When gaseous Ta(NtBu)H (name: (tert-butylimido)hydridotantalum) is calculated with ωB97M-V//ωB97X-D3(BJ) (remark: not checked against measurements; spin-contaminated; lacks the spin-orbit correction), the anion vertical detachment energy is 1.13 eV.
When the reaction MoO(NH3)Cl4* → MoO(NH2)Cl4* + H* on Mo/N-terminated β-Mo2N(001) is calculated with rev-vdW-DF2 (remark: this method puts whole depositions too far uphill), the reaction energy (each species adsorbed separately) is 0.03 eV.
When the gas-phase ion-pair formation e⁻ + ZrH3(SH) → ZrH3⁺ + SH⁻ + e⁻ is calculated with r2SCAN-D4//ωB97X-D3(BJ) (remark: not checked against measurements), the thermochemical threshold energy at 0 K is 9.31 eV.
We ran harmonic transition-state theory on optB88-vdW//rev-vdW-DF2 on the surface reaction Al(N(CH3)2)(ads) + H(ads) → Al(ads) + HN(CH3)2(ads) on CoAl(110) with Al/Co termination (remark: the same calculation in rev-vdW-DF2 missed its lab check on barriers; the saddle is only one stage's, and another may be higher; DFT didn't follow the whole path) and found that its log10 of the forward rate constant in s⁻¹ (200 °C, per site at unit coverages) is -5.2, its log10 of the forward rate constant in s⁻¹ (300 °C, per site at unit coverages) is -2.1, its log10 of the forward rate constant in s⁻¹ (400 °C, per site at unit coverages) is 0.1 and its log10 of the backward rate constant in s⁻¹ (300 °C, per site at unit coverages) is 9.5.
We ran ωB97X-D3(BJ) on gaseous Nb(O)Me2 (name: dimethyloxoniobium) and found that its Nb-O distance is 1.684 Å, its Nb-C distance (center to ligand) is 2.153 Å, its C-Nb-C angle is 116 degrees and its C-Nb-O angle is 110 degrees.
When the etch step CF4(g) → CF3 (on 1 Hf and 1 O) + F (on 2 Hf) (CF4 breaking its C-F bond) on clean monoclinic HfO2(001) surface (A = 1.06 nm² per surface cell) is calculated with RPBE//r2SCAN+rVV10 (remark: not checked against measurements; the surface is metastable, as it has a lower form), the adsorption energy before reaction (negative if bound) is 0.29 eV and the reaction energy (from the separated reactants to the product) is -1.60 eV.
We ran DFT-r2SCAN on a Zn atom (bonded to 4 O; 2.50 Å from the defect) at interstitial H (charge -1; as a hydroxyl; nearest metals Zn at 2.5 Å, Zn at 2.6 Å, Zn at 2.7 Å, Zn at 3.0 Å and Zn at 3.0 Å) in amorphous Ga-Zn oxide (Ga:Zn = 1:5) (remark: not checked against measurements; a learned potential made the glass; it may ionize in a larger cell; metals trap two of the electrons, and in HSE06 such forms are almost never as stable as charge +1; without the cell's charged background, about 0.2 eV higher per unit of positive charge; with the core hole its sign may differ) and found that its initial-state Zn 1s binding-energy shift (relative to its element's mean in the defect-free film) is 0.25 eV and its initial-state Zn 1s binding-energy shift (relative to the same atom without the defect) is 0.12 eV.
We ran HSE06 on r2SCAN geometries on a Zn atom (neighbours O at 1.88, 1.90 and 1.92 Å; nearest metal Ga at 2.80 Å; 2.3 Å from the defect) at an O vacancy (charge +1; the missing O was bonded to 1 In and 3 Zn; nearest metals In at 1.6 Å, Zn at 1.9 Å, Zn at 2.3 Å, Zn at 2.4 Å and Ga at 3.6 Å) in melt-quenched amorphous InGaZnO4 (quench rate 270 K/ps) (remark: not checked against measurements; a learned potential made the glass; the isotropic part lacks core polarization; this form is never the stable one in HSE06) and found that its isotropic ⁶⁷Zn hyperfine coupling is -7.8 MHz, its principal ⁶⁷Zn hyperfine value (smallest in size) is -5.1 MHz, its principal ⁶⁷Zn hyperfine value (middle in size) is -8.4 MHz and its principal ⁶⁷Zn hyperfine value (largest in size) is -10.0 MHz.
We ran CCSD(T)//ωB97X-D3(BJ) on the gas-phase dissociation SnMeCl2 → SnMeCl + Cl (remark: not checked against measurements) and found that its bond dissociation energy at 0 K is 2.44 eV.
We ran HSE06-D3(BJ)//r2SCAN+rVV10 on the reaction H2(g) + CH3* → H* + CH4(g) (exchange with a surface group; the molecule's H atom bonds to the surface group's C atom, and the rest of the molecule stays on the surface) at a surface In atom on (0001) surface of InN, hydrogen-terminated away from the reaction site (H adatoms at 0.75 per surface atom, one of them on an adjacent In, 1.30 nm² cell) (remark: not checked against measurements) and found that its activation barrier (from the adsorbed state) is 0.95 eV, its transition-state energy (relative to the separated reactants) is 0.75 eV, its reverse barrier (from the adsorbed products) is 1.39 eV and its overall barrier (largest rise from any state to a later one, desorption included) is 0.95 eV.
When InAuCa (Pnma, no. 62) (r2SCAN-relaxed structure, b < a < c) is calculated with LAK, the ballistic conductance per area (across the (001) plane) is 0.343 ×10¹⁵ S/m², the ballistic conductance per area (across the (100) plane) is 0.253 ×10¹⁵ S/m², the ballistic conductance per area (across the (010) plane) is 0.383 ×10¹⁵ S/m², the ballistic conductance per area (across the (110) plane) is 0.356 ×10¹⁵ S/m², the ballistic conductance per area (across the (101) plane) is 0.313 ×10¹⁵ S/m² and the ballistic conductance per area (across the (011) plane) is 0.385 ×10¹⁵ S/m².
When the reaction SiH3* → SiH2* + H* on Si-terminated ZrSi2(021) (axes c < a < b) is calculated with harmonic transition-state theory on RPBE//rev-vdW-DF2, the log10 of the forward rate constant in s⁻¹ (200 °C) is 7.5, the log10 of the forward rate constant in s⁻¹ (300 °C) is 8.4, the log10 of the forward rate constant in s⁻¹ (400 °C) is 9.0 and the log10 of the backward rate constant in s⁻¹ (300 °C, per site at unit coverages) is 6.7.
We ran LC-ωPBE-D3(BJ)/SMD//B3LYP-D4 on hydrolytic cleavage of the silicon–germanium bond of the SiGe model compound Si(GeH3)F2-GeH3 by H2O in an aqueous medium (pure water, 3 explicit water molecules added, via the associative pathway) (remark: this method missed its lab check) and found that its Gibbs energy of the reactant complex relative to the separated reactants (25 °C) is 21.9 kJ/mol, its Gibbs energy of the first transition state relative to the separated reactants (Si-O forms and 2 H transfers, 25 °C) is 49.0 kJ/mol, its Gibbs energy of the first intermediate relative to the separated reactants (adduct, 25 °C) is 28.1 kJ/mol, its Gibbs energy of the second transition state relative to the separated reactants (Si-Ge breaks, 25 °C) is 77.5 kJ/mol, its Gibbs energy of the second intermediate relative to the separated reactants (with the bond broken and a new group on the center, 25 °C) is 59.3 kJ/mol and its Gibbs energy of the product complex relative to the separated reactants (25 °C) is -84.6 kJ/mol.
When an O atom (neighbours Ga at 1.83 Å (which has 4 O), Ga at 1.92 Å (5 O), Ga at 1.99 Å (3 O); 3.23 Å from the defect) at an O vacancy (charge 0; the missing O was bonded to 3 Ga; nearest metals Ga at 1.6 Å, Ga at 1.6 Å, Ga at 3.0 Å, Ga at 3.1 Å and Ga at 3.8 Å) in am-Ga2O3 (broadened by 1 eV, energy scale aligned to the experimental peak of ZnO) is calculated with LAK with a full core hole on r2SCAN geometries (remark: such values missed their lab check; a learned potential made the glass), the onset of the O K-edge absorption (where the cross-section reaches 0.25 Mb) is 532.68 eV, the centroid of the O K-edge absorption (over 528 to 548 eV) is 538.35 eV, the peak energy of the O K-edge absorption (1st of 3 peaks) is 534.5 eV, the peak energy of the O K-edge absorption (2nd of 3 peaks) is 536.4 eV and the peak energy of the O K-edge absorption (3rd of 3 peaks) is 540.9 eV.
When the reaction aniline → C6H6N* + H* (by C-H scission) on clean Co(0001) (slab cell with a surface area of 0.84 nm²) is calculated with r2SCAN+rVV10 (remark: this method missed its lab check on barriers), the activation barrier (from the adsorbed state) is 1.16 eV and the transition-state energy (relative to the separated reactants) is -0.93 eV.
When Ru(cyclo[C(CH2CH2)CHCHCHCHCH])(chd) adsorbed on Ru(10-15) (chd: 1,3-cyclohexadiene) is calculated with RPBE//rev-vdW-DF2 (remark: the same calculation in rev-vdW-DF2 missed its lab check; a bond is so stretched that an adsorbate may be little more than its pieces; some starts fell apart, so it may be short-lived), the formation energy (against Ru(s), CH4(g) and H2(g)) is 15.40 eV.
We ran transition-state theory on optB88-vdW//r2SCAN+rVV10 on the reaction [C4H7O2]* + Mo(CO)6 → [C4H7O2]Mo(CO)5* + CO at a full inhibitor layer of butanoic acid (bound by nPrCOOH + OH* → C4H7O2* + H2O; 4.5 per nm²), less one molecule per cell, on amorphous Al2O3 surface bearing 7.2 OH groups per nm² (1.11 nm² surface unit cell, gas-phase pressure of 10 Pa) (remark: not checked against measurements; an unconfirmed saddle; one patch of a glass that a learned potential made; the reference layer relaxed to a lower form; the slab has a lower form; with estimated vibrations) and found that its Arrhenius activation energy of the reaction from the adsorbed state (250 °C) is 1.59 eV, its log10 of the rate constant of the reaction from the adsorbed state in s⁻¹ (250 °C) is -3.9, its log10 of the reverse rate constant in s⁻¹ (250 °C) is 8.9 and its log10 of the reaction probability per collision (250 °C) is -10.8.
We ran scalar-relativistic r2SCAN on an isolated pair of neutral S and Sn atoms (lowest electronic state found, head-on collision, by centre-of-mass energy) (remark: not checked against measurements) and found that its distance of closest approach (at 1000 eV) is 0.572 Å and its distance of closest approach (at 3000 eV) is 0.3862 Å.
We ran ωB97M-V//ωB97X-D3(BJ) on gaseous Ge(OH)⁻ (triplet, anion of: hydroxogermanium) (remark: the singlet is spin-contaminated, so the true gap is probably about twice this) and found that its electronic energy of the singlet relative to the triplet is 0.18 eV.
When Al3Os2 (I4/mmm, no. 139) (single-crystalline, (001) top surface, in-plane current with I ⟂ [100], specularity parameter p = 0 at all surfaces) is calculated with r2SCAN + a Boltzmann size-effect model (remark: not checked against measurements; its bulk resistivity comes from a calculation that missed its lab check), the thin-film resistivity at 295 K (5 nm thick) is 13.0 μΩ cm, the thin-film resistivity at 295 K (10 nm thick) is 11.5 μΩ cm and the thin-film resistivity at 295 K (20 nm thick) is 10.7 μΩ cm.
We ran DFT-r2SCAN on an O atom (bonded to 2 In and 1 Ga; to 2 In, 1 Ga and 1 Zn without the defect; 2.68 Å from the defect) at an O vacancy (charge +2; the missing O was bonded to 2 In and 1 Zn; nearest metals In at 2.3 Å, In at 2.6 Å, Zn at 2.8 Å, Ga at 2.9 Å and Ga at 3.4 Å) in amorphous In-Ga-Zn oxide (In:Ga:Zn = 3:2:1) (remark: such values missed their lab check; a learned potential made the glass; the sign means little, as η is near 1) and found that its quadrupole coupling C_Q of ¹⁷O is -3.94 MHz and its field-gradient asymmetry η is 0.92.
We ran transition-state theory on rev-vdW-DF2//r2SCAN+rVV10 on the reaction C-H* + RuO4 → C-(RuO4·H)* at a full inhibitor layer of HCOOH (bound by HCOOH + OH* → CHO2* + H2O; 1.4 per nm²), less one molecule per cell, on methylated a-SiO2 representing SiOCH, with surface densities of 2.8 nm⁻² for Si-CH3 and 1.4 nm⁻² for OH (1.45 nm² surface unit cell, gas-phase pressure of 10 Pa) (remark: not checked against measurements; one patch of a glass that a learned potential made; the slab may have a lower form; with estimated vibrations) and found that its log10 of the rate constant of the reaction from the adsorbed state in s⁻¹ (250 °C) is 0.5.
When ZnF2 on the (110) surface of molybdenum is calculated with optB88-vdW//rev-vdW-DF2 (remark: the same calculation in rev-vdW-DF2 missed its lab check on binding energies; an adsorbate has partly split; some starts fell apart, so it may be short-lived), the harmonic free energy of adsorption at 10 Pa (200 °C) is -1.68 eV, the harmonic free energy of adsorption at 10 Pa (300 °C) is -1.45 eV and the harmonic free energy of adsorption at 10 Pa (400 °C) is -1.23 eV.
We ran DFT-PBEsol on Ca and Hf co-doped wurtzite GaN (8.33% and 8.33% of cation sites, respectively) (0 GPa, Ga40Ca4Hf4N48 quasirandom supercell, single configuration) (remark: the same calculation in r2SCAN+rVV10 missed its lab check) and found that its optical permittivity perpendicular to c is 6.15 and its optical permittivity along c is 6.37.
When LuCd2 (P6/mmm) (r2SCAN structure) is calculated with HSE06 + Boltzmann transport with a constant mean free path (remark: the same calculation in r2SCAN missed its lab check; the lattice has imaginary phonons at 295 K in one or more functionals; the mean Hall coefficient's sign depends on the scattering that is assumed), the ordinary weak-field Hall coefficient at 295 K (negative if electron-like) (field along a) is -1.61 ×10⁻¹⁰ m³/C, the ordinary weak-field Hall coefficient at 295 K (negative if electron-like) (field along c) is 2.16 ×10⁻¹⁰ m³/C and the ordinary weak-field Hall coefficient at 295 K (negative if electron-like) (averaged over directions) is -0.358 ×10⁻¹⁰ m³/C.
When gaseous In(O)H (name: hydridooxoindium) is calculated with ωB97M-V//ωB97X-D3(BJ), the O 2p share of the orbital emptied by vertical ionization is 87 %, the In 5p share of the orbital emptied by vertical ionization is 10 % and the root-mean-square radius of the orbital emptied by vertical ionization is 1.1 Å.
We ran transition-state theory on ωB97M(2)//PBE0-D3(BJ) on the gas-phase reaction Zr(NMe2)3(OEt) → Zr(NMe2)3(OH) + C2H4 (remark: not checked against measurements) and found that its log10 of the high-pressure rate constant in s⁻¹ (200 °C) is -17.8, its log10 of the high-pressure rate constant in s⁻¹ (300 °C) is -12.4 and its log10 of the high-pressure rate constant in s⁻¹ (400 °C) is -8.5.
We ran r2SCAN+rVV10 on Al substituting for Hf paired with an O vacancy at the 180° domain wall on (100) in polar orthorhombic (Pca2₁) HfO2 (with the tetragonal pattern reversed and the polar layers in register, charge +1, defect at (0, 0, 0) and (0.25, -0.25, 0.25) of the non-polar parent's cell, 3-fold O site, one defect per 51 Å² of wall, wall moving with oxygen crossing the cation plane) (remark: not checked against measurements; the defect changes its form as the wall passes; a layer can be half reversed, so the wall's places are only nominal; the wall slides freely from some places; uncorrected for its images' field, which can attract the wall) and found that its highest overall climb for the wall to pass the defect (easier direction) is 1.152 eV and its highest overall climb for the wall to pass the defect (harder direction) is 1.363 eV.
When the reaction Ni(CH2CHCH2)(Cp)* → Ni(CH2CHCH)(Cp)* + H* on Ni(111) is calculated with rev-vdW-DF2 (remark: this method puts whole depositions too far uphill), the reaction energy (each species adsorbed separately) is -1.61 eV.
When perovskite BaTiO3 ((111) film at -2% biaxial strain, space group R3m) is calculated with r2SCAN+rVV10 (remark: not checked against measurements), the share of O in the valence band edge is 0.99, the share of Ti in the conduction band edge is 0.90 and the share of O in the conduction band edge is 0.08.
We ran LAK ΔSCF on r2SCAN geometries on a Ta atom (bonded to 1 O at 2.04 Å and 5 N at 2.22 to 2.28 Å; in the electrode's outer plane) in a stack of TaN(001)/amorphous Al2O3/TaN(001) with an excess of 4.8 O atoms nm⁻² (remark: atoms' shifts narrowly missed their lab check; one small model of the interface; the stack has a lower, rebuilt form) and found that its difference of the Ta 4f binding energy from that of gaseous TaF5 (the solid's counted from the Fermi level, and the gas's from the vacuum level) is -11.73 eV and its core-level Ta 4f binding-energy shift (relative to the mean line inside the electrode) is -0.08 eV.
We ran ωB97M-V//PBE0-D3(BJ) on the gas-phase reaction Ru(OAc)2 → Ru(OAc) + OAc (remark: not checked against measurements) and found that its bond dissociation enthalpy at 298 K is 451.8 kJ/mol, its Gibbs energy of reaction at 298 K and 1 bar is 389 kJ/mol, its Gibbs energy of reaction at 500 K and 1 bar is 346 kJ/mol and its Gibbs energy of reaction at 700 K and 1 bar is 303 kJ/mol.